DFT results

At the r²SCAN level, LaIn3(BO3)4 (R32) shows an atomic volume of 11.6 Å3/atom.
According to r²SCAN, K2Zn2ZrS5 (C2/m) has a shear modulus of 21 GPa and a Young's modulus of 52 GPa.
According to r²SCAN, the Bi6SeO12 (10-10) surface (R-3) has a surface energy γ of 0.31 J/m2.
According to r²SCAN, the Pb7PdTi16O40 (010) surface (Amm2) has a surface energy γ of 0.78 J/m2.
At the r²SCAN level, Ca7Mn16ZnAs16 (Cm) shows a bulk modulus of 55 GPa.
At the GGA-PBEsol level, the ThPt12 (321) surface (I4/mmm) shows a surface energy γ of 1.71 J/m2.
At the HSE06 level, PbSi2O5 (P21/c) shows a theoretical smallest direct gap of 5.33 eV, a theoretical band gap including spin-orbit coupling of 4.79 eV, a ρ of 4.37 g/cc and an energy relative to competing phases of 14 meV per atom.
At the r²SCAN level, the Sc7Ta8N16 (0001) surface (P-3m1) shows a surface energy γ of 2.51 J/m2.
At the r²SCAN level, Ba10La2Cu3O6N6 (C2/m) (remark: the magnetic order is undecided) shows a total magnetic moment per atom of 0.04 μ_B/atom.
According to r²SCAN, Ti4Ta3Hg2B12 (P-3m1) has a formation energy of -0.82 eV per atom.
According to r2SCAN+rVV10, TiNbSi4 (F222) has a ρ of 4.93 g/cc, an energy relative to competing phases of 9 meV per atom, a cohesive energy of 5.72 eV per atom and a density of states at the Fermi level of 0.23 per eV per atom.
At the the study of adsorption in HSE06 (starting from r2SCAN's structures) level, the ordered Mg0.2Zn0.8O (010) surface (Pna2_1) (slab: large) shows a HSE06 adsorption energy of OH of 2.09 eV.
At the r²SCAN level, Sc2WB3 (Cmcm) shows a total magnetic moment per atom of 0.00 μ_B/atom.
At the r²SCAN level, Tl2ReO5 (P321) shows an atomic volume of 20.5 Å3/atom.
According to r2SCAN+U, Na3CuF6 (Ia-3) has a ρ of 3.19 g/cc and an energy relative to competing phases of 33 meV per atom.
At the r²SCAN level, the Ti4Os5Ge (100) surface (C2/m) shows a surface energy γ of 2.82 J/m2.
At the r²SCAN level, CuScW2O8 (C2/c) shows a formation energy of -2.43 eV per atom.
According to r²SCAN, Hf3Ta3C5 (Cm) has an atomic volume of 12.8 Å3/atom.
At the r²SCAN level, NaSr2GdSn12O16 (Pm) shows a formation energy of -1.77 eV per atom.
According to r²SCAN, Cs4NiPtAs4 (Pnnm) has a ρ of 5.40 g/cc, an energy relative to competing phases of -3 meV per atom and a cohesive energy of 3.06 eV per atom.
According to r2SCAN+rVV10, Li8Ge2TeSe7 (Pm) has a ρ of 3.53 g/cc, an energy relative to competing phases of 11 meV per atom and a cohesive energy of 3.40 eV per atom.
According to r²SCAN, ScInS2 (C2/c) has an atomic volume of 23.3 Å3/atom.
According to HSE06, Ag3AsSe4 (Pmn2_1) has a theoretical Eg of 0.92 eV.
At the r²SCAN level, Sr16CuHf15O45F3 (R3) shows a ρ of 7.42 g/cc, an energy relative to competing phases of 42 meV per atom and a cohesive energy of 6.82 eV per atom.